Calculated properties

rhombohedral Bi1 Ga1 Ge2 Te5 (R3m, No. 160); r2SCAN meta-GGA; DOS within ~0.4 eV of E_F: 0.309 states/eV per atom
Ti3GaN2 (P63/mmc), neutral B interstitial, 48-atom cell; HSE06 hybrid DFT; DOS within ~0.4 eV of E_F: 0.332 states/eV per atom
1T-SiTe2 (P-3m1), Al substituting for Si, 6.25% Al; rVV10; DOS within ~0.4 eV of E_F: 0.561 states/eV per atom
orthorhombic Rh8 Sb2 Zr1 (Immm, No. 71), neutral hydrogen interstitial (H_i), 33-atom simulation cell; OFR2; DOS within ~0.4 eV of E_F: 0.767 states/eV per atom